First-principles data

PBEsol run on interstitial C at the (8 -9 1 12)/(3 2 -5 -18) asymmetric grain boundary (64°) of hcp Ru, site ranked 101 of 106 from the most stable by a learned potential, 0.8 solute atoms per nm² (remark: not checked against measurements) finished: E_seg relative to the most stable site in bulk Ru (negative if bound) = 0.83 eV